First-principles data

According to r2SCAN+DMFT on the frontier bands at 600 K, paramagnetic, Y2Nb2O7 pyrochlore (bands: r2scan, kelvin: 600) has a persistent local magnetic moment along one axis in the paramagnetic state (frontier-band DMFT) of 1 μ_B.